Calculated properties

rhombohedral Sc₄SiTe₃ (space group R3̄m)
functional: r2SCAN meta-GGA
V/N: 24.4 Å^3/atom